orthorhombic TaCoTe5 in Cmcm, No. 63
functional: DFT (r2SCAN)
density of states within about 0.4 eV of the Fermi energy: 0.479 states/eV per atom

cubic Ba3SiO5 in P-43m, No. 215
functional: hybrid DFT (HSE06)
calculated bandgap energy: 4.44 eV

AlSn4, thin (001)-oriented layer, about 13 Å thick, with indium in place of the outermost tin
functional: hybrid DFT (HSE06)
calculated bandgap energy: 0.00 eV

tetragonal HfGeSe4 in I4_1/a, No. 88
functional: PET-MAD-S 1.6 (machine-learned potential)
E_form: -0.70 eV/atom